Simulation summary

Calculations on a pair made of an oxygen vacancy and a substitutional silicon impurity at the hafnium site (VO–SiHf) in HZO (HfZrO4) (Pc) (polar orthorhombic phase, Hf and Zr in alternate (001) planes, charge +1, spin 1/2, on the O site with 2 Hf and 2 Zr at a mean 2.19 Å, about C1 symmetry, nucleus: Zr with 6 O at 2.04 to 2.26 Å, 3.49 Å from the atom with the most spin) with DFT-HSE06 (remark: hardly checked against measurements for such a metal; this charge is never the stable one; much of the isotropic part may be the PAW potential's error; the isotropic part is numerically unsure by about 3 MHz; the orbital term is left out, and may be large; the isotropic part lacks core polarization) yield a smallest-magnitude principal value of the ⁹¹Zr hyperfine tensor of -36.3 MHz, a ⁹¹Zr principal hyperfine coupling constant of intermediate magnitude of -45.8 MHz and an A(⁹¹Zr) principal value (largest in magnitude) of -80.6 MHz.